Relaxed structures from a DFT study of these cases:
- a Si dangling bond (backed by two C and one N) with added SH near the interface of nitrided SiO2 on 4H-SiC(11-20)
- a Si dangling bond (backed by two C and one N) near the interface of nitrided SiO2 on 4H-SiC(11-20)

They can include metastable forms and reference structures, such as a clean host or a free molecule. Learned potentials proposed many of the starting structures, and made any amorphous part.

A periodic cell (C68H4N12O60SSi107, charge +2), relaxed in r2SCAN:
252
Lattice="10.6618 0 0 0 10.0772 0 0.2082 1.0451 27.3764" pbc="T T T"
Si 2.631 0.177 0.584
C 2.731 2.145 0.557
Si 7.987 0.372 0.73
Si 0.97 2.91 0.717
Si 9.943 5.411 0.68
Si 6.207 7.82 0.694
C 6.275 9.689 0.717
Si 6.273 2.858 0.778
Si 4.591 5.294 0.771
Si 0.935 7.854 0.77
N 7.851 2.131 0.928
N 6.214 4.608 0.904
N 0.881 4.667 0.879
N 4.633 7.043 0.905
N 10.017 7.153 0.927
N 1.002 9.619 0.865
C 8.937 4.672 2.128
C 3.609 9.67 2.135
Si 0.074 0.244 2.185
Si 5.365 0.269 2.203
C 0.049 2.133 2.176
Si 3.589 2.761 2.204
Si 8.913 2.782 2.182
C 3.588 4.654 2.226
Si 1.827 5.298 2.219
Si 7.167 5.294 2.196
C 1.88 7.172 2.23
C 7.206 7.179 2.156
Si 3.653 7.765 2.2
Si 8.98 7.81 2.19
C 8.958 9.708 2.168
C 5.353 2.153 2.253
Si 2.718 0.227 3.712
Si 8.067 0.257 3.737
C 2.7 2.127 3.735
Si 0.922 2.763 3.749
Si 9.821 5.292 3.729
Si 6.301 7.807 3.73
C 6.282 9.699 3.736
C 8.063 2.158 3.761
Si 6.271 2.779 3.769
C 0.939 4.655 3.764
C 6.288 4.67 3.766
Si 4.495 5.286 3.764
C 4.518 7.185 3.77
C 9.831 7.19 3.762
Si 0.96 7.803 3.762
C 0.937 9.693 3.756
Si 0.059 0.248 5.292
Si 5.394 0.248 5.275
C 0.05 2.141 5.297
C 5.383 2.142 5.297
Si 3.6 2.762 5.283
Si 8.936 2.773 5.298
C 3.608 4.65 5.298
C 8.941 4.659 5.283
Si 1.825 5.283 5.296
Si 7.162 5.294 5.294
C 1.843 7.178 5.3
C 7.175 7.185 5.282
Si 3.622 7.806 5.293
Si 8.951 7.809 5.293
C 3.612 9.694 5.273
C 8.942 9.697 5.287
C 2.716 2.141 6.83
C 8.048 2.145 6.839
Si 0.935 2.767 6.835
Si 6.267 2.772 6.832
C 0.943 4.653 6.838
C 6.276 4.658 6.835
Si 4.492 5.287 6.834
Si 9.825 5.29 6.825
C 4.504 7.181 6.837
C 9.835 7.182 6.832
Si 0.953 7.806 6.833
Si 6.283 7.81 6.819
C 0.945 9.693 6.839
C 6.275 9.695 6.82
Si 2.723 10.325 6.82
Si 8.055 10.329 6.825
C 5.379 2.144 8.363
C 10.713 2.14 8.374
Si 3.598 2.769 8.377
Si 8.931 2.768 8.381
C 3.608 4.656 8.371
C 8.94 4.655 8.368
Si 1.824 5.287 8.374
Si 7.158 5.292 8.37
C 1.839 7.179 8.366
C 7.17 7.182 8.355
Si 3.618 7.809 8.375
Si 8.95 7.807 8.368
C 3.608 9.696 8.369
C 8.942 9.694 8.367
Si 5.388 10.33 8.357
Si 10.722 10.326 8.384
C 2.711 2.143 9.922
C 8.042 2.143 9.92
Si 0.926 2.763 9.922
Si 6.26 2.773 9.905
C 0.939 4.651 9.909
C 6.274 4.66 9.907
Si 4.492 5.29 9.911
Si 9.817 5.283 9.914
C 4.509 7.185 9.913
C 9.839 7.177 9.9
Si 0.958 7.804 9.91
Si 6.29 7.811 9.898
C 0.945 9.692 9.934
C 6.277 9.696 9.887
Si 2.724 10.325 9.922
Si 8.057 10.327 9.913
C 5.379 2.156 11.43
C 3.617 4.664 11.445
Si 1.826 5.276 11.449
C 1.849 7.18 11.427
C 7.179 7.188 11.425
Si 8.968 7.808 11.445
C 8.941 9.698 11.449
Si 5.399 10.332 11.427
C 10.703 2.137 11.455
Si 3.585 2.773 11.474
Si 8.914 2.754 11.481
C 8.925 4.648 11.456
Si 7.145 5.294 11.455
Si 3.633 7.808 11.465
C 3.608 9.703 11.466
Si 10.72 10.318 11.495
C 2.665 2.153 13.047
Si 0.887 2.731 13.033
Si 6.247 2.781 12.997
C 0.93 4.634 12.99
C 6.263 4.67 13.026
Si 4.476 5.298 13.015
Si 9.838 5.29 12.979
C 4.552 7.179 13.017
C 9.889 7.178 12.97
Si 0.997 7.799 12.998
Si 6.319 7.806 12.992
C 6.292 9.699 12.955
Si 2.707 10.346 13.025
Si 8.068 10.307 13.03
C 8.017 2.133 13.05
C 0.949 9.685 13.088
N 10.569 2.012 14.335
N 5.219 2.149 14.26
N 3.485 4.632 14.318
N 2.018 7.114 14.25
N 7.323 7.144 14.283
Si 1.878 5.38 14.437
N 9.015 9.583 14.351
Si 5.35 10.463 14.388
Si 3.64 2.88 14.491
Si 7.236 5.383 14.49
Si 3.597 7.827 14.494
Si 8.933 7.822 14.466
C 3.651 9.693 14.495
Si 8.986 2.774 14.56
C 8.993 4.674 14.553
Si 10.604 10.338 14.589
H 3.15 10.043 15.408
O 6.373 10.123 15.571
O 0.907 5.16 15.741
H 8.4 2.268 15.818
O 6.46 4.926 15.823
O 9.642 7.112 15.763
Si 9.967 5.498 15.94
O 4.228 7.296 15.882
O 3.134 2.513 16.001
O 0.454 9.891 16.081
O 4.155 4.665 17.118
Si 6.409 10.01 17.16
Si 5.735 5.032 17.254
Si 3.328 3.313 17.427
O 9.492 5.023 17.405
Si 4.642 7.582 17.422
O 5.149 9.104 17.591
O 7.8 9.34 17.559
Si 0.536 9.989 17.724
O 6.402 1.406 17.765
O 5.831 6.548 17.789
O 0.345 1.466 18.089
O 1.885 3.584 18.064
O 6.4 3.979 18.27
O 1.978 9.497 18.266
O 3.376 7.336 18.39
O 4.208 2.489 18.514
O 10.096 9.136 18.565
Si 5.817 2.541 18.728
Si 0.927 2.664 18.993
Si 9.843 5.025 18.989
Si 8.536 9.268 18.993
O 0.374 6.101 19.243
Si 2.748 8.511 19.307
O 10.33 3.558 19.458
O 7.871 8.003 19.746
O 8.598 5.477 19.928
O 8.268 10.569 19.927
O 4.004 9.224 20.026
O 1.818 2.111 20.215
O 6.283 2.278 20.233
O 1.761 7.938 20.454
Si 0.619 6.831 20.673
Si 8.405 6.872 20.757
Si 7.208 1.165 20.961
O 9.87 7.432 21.214
Si 4.588 9.703 21.449
O 6.17 10.088 21.463
Si 2.388 1.79 21.674
O 3.749 0.953 21.779
O 0.995 5.715 21.79
O 7.44 6.654 22.026
O 8.067 1.938 22.1
O 1.189 0.981 22.424
O 2.787 3.137 22.499
O 4.293 8.524 22.518
O 9.722 4.059 22.665
O 7.022 4.221 22.878
Si 8.324 3.258 23.009
Si 0.217 5.141 23.08
Si 6.833 5.785 23.267
O 5.289 6.256 23.563
Si 4.909 7.832 23.833
O 10.235 6.286 24.006
Si 1.054 10.874 24.021
Si 2.465 3.393 24.054
O 1.388 4.588 24.054
O 6.356 8.48 24.068
O 10.174 10.804 24.444
O 1.889 9.595 24.517
O 8.496 2.771 24.555
O 7.704 5.962 24.64
O 1.786 2.076 24.699
O 8.887 8.259 24.946
O 7.546 10.497 24.907
O 3.682 3.76 25.044
Si 9.1 6.665 25.068
O 3.975 8.195 25.128
Si 7.43 8.919 25.149
Si 8.86 1.317 25.152
H 0.574 4.452 25.702
Si 2.833 9.168 25.748
S 10.604 3.532 26.459
Si 4.064 4.003 26.587
O 9.502 6.239 26.585
O 6.964 8.424 26.62
O 3.381 10.485 26.614
O 9.061 1.196 26.759
O 5.605 3.471 26.837
O 4.117 5.625 26.844
O 1.877 8.374 26.798
H 5.963 11.082 27.191

A periodic cell (C68H4N12O60SSi107), relaxed in HSE06:
252
Lattice="10.6618 0 0 0 10.0772 0 0.2082 1.0451 27.3764" pbc="T T T"
Si 2.628 0.174 0.616
C 2.724 2.145 0.568
Si 0.959 2.904 0.695
Si 9.95 5.414 0.715
Si 6.209 7.82 0.729
C 6.271 9.689 0.75
Si 7.979 0.372 0.764
Si 6.265 2.852 0.823
Si 4.597 5.286 0.807
Si 0.942 7.854 0.8
N 7.853 2.136 0.943
N 6.217 4.603 0.932
N 0.875 4.663 0.898
N 4.64 7.036 0.927
N 10.024 7.154 0.949
N 1.005 9.611 0.884
C 8.936 4.67 2.149
Si 0.075 0.246 2.196
Si 5.361 0.266 2.236
C 0.046 2.139 2.175
Si 3.582 2.753 2.22
Si 8.912 2.777 2.218
C 3.584 4.648 2.244
Si 1.823 5.288 2.238
Si 7.168 5.289 2.226
C 1.886 7.164 2.244
C 7.212 7.175 2.174
Si 3.656 7.758 2.226
Si 8.986 7.807 2.214
C 3.609 9.666 2.151
C 8.959 9.707 2.185
C 5.343 2.149 2.277
Si 2.714 0.224 3.729
C 2.693 2.124 3.743
Si 9.825 5.288 3.749
Si 8.066 0.253 3.758
C 8.059 2.155 3.777
Si 0.921 2.761 3.755
Si 6.268 2.773 3.789
C 0.938 4.653 3.776
C 6.286 4.666 3.782
Si 4.497 5.281 3.782
C 4.523 7.181 3.783
C 9.836 7.189 3.776
Si 0.962 7.801 3.775
Si 6.302 7.803 3.75
C 0.934 9.693 3.763
C 6.284 9.695 3.753
Si 0.059 0.246 5.302
Si 5.393 0.244 5.291
C 0.048 2.139 5.298
C 5.379 2.139 5.308
Si 3.6 2.756 5.29
Si 8.939 2.768 5.311
C 3.606 4.646 5.306
C 8.94 4.656 5.291
Si 1.83 5.281 5.306
Si 7.167 5.289 5.309
C 1.847 7.177 5.304
C 7.18 7.182 5.291
Si 3.623 7.803 5.305
Si 8.953 7.805 5.305
C 3.613 9.692 5.279
C 8.945 9.694 5.296
C 2.715 2.138 6.831
C 8.046 2.142 6.843
Si 0.941 2.762 6.833
Si 6.27 2.766 6.838
C 0.943 4.651 6.838
C 6.276 4.655 6.84
Si 4.499 5.282 6.838
Si 9.833 5.286 6.83
C 4.508 7.178 6.838
C 9.841 7.179 6.835
Si 0.954 7.802 6.834
Si 6.283 7.804 6.824
C 0.948 9.691 6.84
C 6.278 9.692 6.826
Si 2.722 10.322 6.825
Si 8.054 10.325 6.832
C 5.379 2.141 8.363
C 10.713 2.137 8.368
Si 3.605 2.763 8.372
Si 8.938 2.762 8.377
C 3.608 4.652 8.369
C 8.941 4.651 8.366
Si 1.833 5.283 8.369
Si 7.168 5.286 8.369
C 1.845 7.177 8.361
C 7.176 7.179 8.353
Si 3.618 7.803 8.37
Si 8.95 7.802 8.364
C 3.612 9.693 8.365
C 8.946 9.691 8.367
Si 5.388 10.325 8.357
Si 10.721 10.321 8.38
C 2.712 2.138 9.915
C 8.043 2.139 9.913
Si 0.934 2.757 9.907
Si 6.267 2.767 9.894
C 0.941 4.646 9.9
C 6.276 4.655 9.901
Si 4.502 5.285 9.899
Si 9.827 5.278 9.903
C 4.516 7.181 9.903
C 9.845 7.174 9.891
Si 0.96 7.798 9.893
Si 6.291 7.805 9.886
C 0.95 9.688 9.926
C 6.282 9.692 9.882
Si 2.725 10.32 9.91
Si 8.058 10.323 9.903
C 10.704 2.131 11.438
C 5.382 2.151 11.419
C 8.926 4.643 11.443
C 3.621 4.659 11.431
Si 1.837 5.271 11.427
Si 7.154 5.29 11.437
C 1.856 7.177 11.41
C 7.185 7.185 11.41
Si 3.636 7.802 11.443
Si 8.971 7.803 11.422
C 8.945 9.694 11.44
Si 5.402 10.327 11.411
Si 8.921 2.749 11.461
Si 3.594 2.767 11.454
C 3.616 9.699 11.451
Si 10.721 10.312 11.476
Si 9.848 5.287 12.949
C 9.897 7.173 12.947
C 6.299 9.694 12.945
C 2.666 2.146 13.03
C 8.02 2.129 13.034
Si 0.891 2.723 13.002
Si 6.252 2.774 12.971
C 0.933 4.627 12.967
C 6.268 4.664 13.012
Si 4.483 5.292 12.988
C 4.561 7.174 13
Si 1.003 7.792 12.963
Si 6.326 7.799 12.964
Si 2.71 10.339 12.996
Si 8.076 10.301 13.005
C 0.955 9.68 13.073
N 5.222 2.144 14.24
N 2.023 7.107 14.222
N 10.574 2.006 14.311
N 3.49 4.627 14.297
N 7.332 7.14 14.257
N 9.018 9.58 14.338
Si 1.883 5.375 14.396
Si 8.942 7.819 14.421
Si 5.349 10.461 14.358
Si 8.995 2.77 14.524
Si 3.644 2.876 14.455
C 9.002 4.672 14.531
Si 7.248 5.385 14.456
Si 3.597 7.823 14.458
C 3.655 9.688 14.469
Si 10.603 10.334 14.557
H 3.146 10.041 15.374
O 6.349 10.132 15.57
O 0.916 5.166 15.71
O 9.644 7.113 15.731
H 8.42 2.279 15.794
O 6.481 4.943 15.808
Si 9.979 5.506 15.899
O 4.203 7.311 15.872
O 3.153 2.521 15.982
O 0.45 9.915 16.076
O 4.167 4.673 17.101
Si 6.387 10.015 17.15
Si 5.743 5.045 17.222
Si 3.341 3.321 17.396
O 9.528 5.06 17.387
Si 4.628 7.587 17.401
O 5.132 9.107 17.59
O 7.768 9.345 17.577
Si 0.536 9.995 17.71
O 6.396 1.406 17.769
O 5.82 6.558 17.768
O 0.385 1.466 18.112
O 1.907 3.586 18.055
O 6.405 3.992 18.244
O 1.959 9.47 18.277
O 3.381 7.333 18.393
O 4.218 2.508 18.497
O 10.077 9.168 18.55
Si 5.823 2.561 18.71
Si 0.949 2.682 18.993
Si 9.867 5.046 18.965
Si 8.525 9.292 18.994
O 0.403 6.098 19.264
Si 2.747 8.498 19.312
O 10.339 3.572 19.427
O 7.882 8.028 19.766
O 8.62 5.505 19.902
O 8.266 10.592 19.932
O 4 9.212 20.035
O 1.82 2.168 20.245
O 6.294 2.312 20.217
O 1.779 7.92 20.472
Si 0.631 6.82 20.699
Si 8.423 6.883 20.752
Si 7.209 1.2 20.956
O 9.883 7.442 21.21
Si 4.591 9.714 21.446
O 6.165 10.125 21.447
Si 2.402 1.822 21.695
O 3.746 0.96 21.757
O 0.982 5.717 21.824
O 7.46 6.647 22.018
O 8.064 1.973 22.097
O 1.209 1.011 22.447
O 2.845 3.144 22.524
O 4.324 8.548 22.529
O 9.729 4.072 22.711
O 7.033 4.237 22.899
Si 8.332 3.272 23.037
Si 0.236 5.141 23.142
Si 6.855 5.804 23.277
O 5.31 6.28 23.559
Si 4.925 7.852 23.851
O 10.255 6.304 24.038
Si 1.084 10.898 24.046
Si 2.505 3.415 24.078
O 1.431 4.593 24.057
O 6.374 8.481 24.092
O 1.896 9.604 24.533
O 10.204 10.84 24.464
O 8.485 2.767 24.573
O 7.728 5.976 24.642
O 1.853 2.078 24.706
O 7.585 10.488 24.876
O 8.901 8.254 24.985
O 3.721 3.774 25.066
Si 9.124 6.662 25.111
O 3.975 8.214 25.127
Si 8.877 1.322 25.176
Si 7.449 8.924 25.176
Si 2.832 9.177 25.775
S 10.725 3.512 26.35
Si 4.07 4.003 26.623
O 9.482 6.235 26.628
O 6.962 8.456 26.64
O 3.38 10.486 26.635
O 9.021 1.179 26.775
O 1.874 8.383 26.811
O 5.61 3.472 26.87
O 4.131 5.625 26.871
H 9.554 3.736 26.971
H 5.955 11.082 27.228

A periodic cell (C68H4N12O60SSi107, charge +1, net moment 1 μB), relaxed in HSE06:
252
Lattice="10.6618 0 0 0 10.0772 0 0.2082 1.0451 27.3764" pbc="T T T"
Si 2.636 0.172 0.609
C 2.728 2.144 0.565
Si 0.984 2.914 0.722
Si 9.951 5.415 0.707
Si 6.211 7.819 0.724
C 6.281 9.69 0.737
Si 7.987 0.376 0.753
Si 6.269 2.858 0.814
Si 4.6 5.29 0.8
Si 0.945 7.853 0.79
N 7.861 2.145 0.936
N 6.22 4.606 0.927
N 0.881 4.663 0.892
N 4.642 7.038 0.926
N 10.024 7.152 0.939
N 1.008 9.616 0.878
C 8.941 4.672 2.144
C 3.615 9.667 2.146
Si 0.078 0.244 2.193
Si 5.368 0.267 2.226
C 0.049 2.136 2.171
Si 3.591 2.756 2.218
Si 8.912 2.782 2.219
C 3.589 4.65 2.24
Si 1.831 5.293 2.236
Si 7.17 5.291 2.221
C 1.888 7.168 2.24
C 7.215 7.177 2.171
Si 3.66 7.76 2.221
Si 8.987 7.807 2.208
C 8.963 9.709 2.178
C 5.351 2.15 2.271
Si 2.721 0.225 3.723
C 2.698 2.124 3.74
Si 9.828 5.291 3.745
Si 6.305 7.804 3.745
C 6.288 9.696 3.747
Si 8.069 0.253 3.752
C 8.063 2.155 3.775
Si 0.928 2.765 3.757
Si 6.271 2.776 3.785
C 0.942 4.655 3.772
C 6.291 4.667 3.778
Si 4.501 5.283 3.778
C 4.525 7.182 3.78
C 9.839 7.19 3.77
Si 0.965 7.802 3.77
C 0.94 9.694 3.76
Si 0.062 0.247 5.297
Si 5.397 0.246 5.285
C 0.051 2.139 5.294
C 5.383 2.14 5.304
Si 3.602 2.759 5.289
Si 8.939 2.771 5.31
C 3.61 4.648 5.303
C 8.944 4.658 5.288
Si 1.832 5.283 5.304
Si 7.168 5.292 5.306
C 1.849 7.178 5.302
C 7.182 7.184 5.288
Si 3.627 7.804 5.301
Si 8.956 7.807 5.301
C 3.616 9.693 5.276
C 8.947 9.695 5.292
C 2.717 2.139 6.829
C 8.049 2.143 6.84
Si 0.94 2.766 6.835
Si 6.269 2.77 6.837
C 0.946 4.652 6.836
C 6.279 4.657 6.837
Si 4.499 5.285 6.837
Si 9.832 5.289 6.83
C 4.51 7.179 6.837
C 9.842 7.181 6.832
Si 0.957 7.804 6.832
Si 6.286 7.807 6.822
C 0.95 9.692 6.838
C 6.279 9.694 6.822
Si 2.725 10.324 6.822
Si 8.058 10.327 6.829
C 5.381 2.143 8.361
C 10.714 2.139 8.366
Si 3.602 2.767 8.375
Si 8.935 2.766 8.38
C 3.61 4.654 8.367
C 8.943 4.653 8.365
Si 1.831 5.286 8.371
Si 7.165 5.29 8.37
C 1.845 7.179 8.36
C 7.176 7.181 8.352
Si 3.621 7.806 8.371
Si 8.953 7.805 8.365
C 3.612 9.695 8.364
C 8.947 9.693 8.365
Si 5.391 10.328 8.356
Si 10.724 10.324 8.38
C 2.712 2.141 9.914
C 8.043 2.142 9.913
Si 0.93 2.761 9.912
Si 6.264 2.771 9.897
C 0.941 4.649 9.9
C 6.276 4.658 9.9
Si 4.499 5.289 9.903
Si 9.824 5.282 9.907
C 4.515 7.184 9.904
C 9.845 7.176 9.891
Si 0.961 7.802 9.896
Si 6.292 7.809 9.888
C 0.95 9.69 9.926
C 6.281 9.695 9.882
Si 2.726 10.323 9.913
Si 8.059 10.326 9.905
C 10.703 2.134 11.439
C 5.381 2.154 11.419
C 8.925 4.646 11.444
C 3.62 4.662 11.431
Si 1.833 5.274 11.433
Si 7.152 5.293 11.442
C 1.855 7.18 11.411
C 7.184 7.188 11.411
Si 3.636 7.805 11.449
Si 8.971 7.806 11.428
C 8.944 9.697 11.44
Si 5.402 10.33 11.415
Si 3.59 2.771 11.461
Si 8.918 2.752 11.468
C 3.614 9.702 11.453
Si 10.721 10.315 11.482
C 9.896 7.176 12.949
C 6.298 9.698 12.945
C 8.019 2.132 13.036
C 2.665 2.15 13.032
Si 0.888 2.726 13.009
Si 6.25 2.777 12.977
C 0.931 4.63 12.969
C 6.266 4.667 13.012
Si 4.481 5.296 12.995
Si 9.845 5.29 12.957
C 4.559 7.177 13.003
Si 1.002 7.796 12.969
Si 6.325 7.803 12.97
Si 2.709 10.343 13.002
Si 8.075 10.305 13.011
C 0.954 9.684 13.074
N 5.22 2.147 14.24
N 2.023 7.11 14.222
N 10.571 2.008 14.311
N 3.488 4.63 14.297
N 7.331 7.142 14.258
N 9.017 9.582 14.337
Si 1.882 5.379 14.403
Si 8.94 7.822 14.428
Si 5.349 10.464 14.365
Si 8.993 2.773 14.532
Si 3.643 2.88 14.463
C 9 4.675 14.534
Si 7.246 5.387 14.462
Si 3.595 7.826 14.467
C 3.653 9.692 14.472
Si 10.602 10.336 14.564
H 3.146 10.044 15.379
O 6.351 10.13 15.571
O 0.914 5.168 15.712
O 9.644 7.115 15.732
H 8.415 2.279 15.797
O 6.474 4.942 15.806
Si 9.978 5.508 15.908
O 4.2 7.313 15.877
O 3.151 2.523 15.985
O 0.451 9.911 16.074
O 4.165 4.673 17.102
Si 5.742 5.046 17.226
Si 6.388 10.014 17.154
Si 3.341 3.321 17.403
O 9.528 5.059 17.392
Si 4.63 7.588 17.408
O 5.129 9.11 17.59
O 7.766 9.337 17.579
Si 0.536 9.989 17.712
O 6.399 1.407 17.767
O 5.824 6.559 17.765
O 0.387 1.461 18.106
O 1.905 3.584 18.058
O 6.407 3.992 18.243
O 1.958 9.46 18.273
O 3.388 7.331 18.403
O 4.22 2.507 18.498
O 10.076 9.161 18.548
Si 5.826 2.56 18.71
Si 0.947 2.675 18.991
Si 9.866 5.036 18.972
Si 8.526 9.286 18.996
O 0.407 6.081 19.275
Si 2.745 8.496 19.316
O 10.334 3.56 19.427
O 7.891 8.022 19.773
O 8.618 5.495 19.905
O 8.265 10.587 19.931
O 3.989 9.227 20.039
O 1.818 2.159 20.244
O 6.296 2.312 20.216
O 1.78 7.913 20.477
Si 0.64 6.807 20.705
Si 8.427 6.873 20.756
Si 7.207 1.195 20.953
O 9.89 7.418 21.223
Si 4.586 9.722 21.448
O 6.161 10.125 21.448
Si 2.394 1.818 21.694
O 3.745 0.968 21.776
O 1.005 5.708 21.837
O 7.461 6.641 22.022
O 8.062 1.963 22.099
O 1.202 1.004 22.447
O 2.81 3.147 22.532
O 4.321 8.55 22.529
O 9.721 4.075 22.702
O 7.026 4.23 22.907
Si 8.327 3.268 23.027
Si 0.23 5.137 23.136
Si 6.852 5.798 23.276
O 5.309 6.277 23.562
Si 4.926 7.85 23.843
O 10.252 6.306 24.03
Si 1.076 10.883 24.041
Si 2.479 3.402 24.086
O 1.384 4.567 24.099
O 6.378 8.477 24.087
O 1.897 9.595 24.531
O 10.197 10.818 24.462
O 8.497 2.762 24.566
O 7.726 5.973 24.645
O 1.825 2.068 24.723
O 7.572 10.483 24.912
O 8.903 8.252 25.002
O 3.701 3.767 25.068
Si 9.122 6.659 25.101
O 3.984 8.212 25.128
Si 8.872 1.312 25.163
Si 7.444 8.911 25.179
Si 2.839 9.173 25.766
S 10.704 3.512 26.371
Si 4.074 4.006 26.613
O 9.509 6.204 26.613
O 6.959 8.435 26.642
O 3.383 10.485 26.632
O 9.052 1.22 26.77
O 1.882 8.381 26.809
O 5.612 3.473 26.864
O 4.131 5.625 26.868
H 9.527 3.731 27.002
H 5.963 11.082 27.215
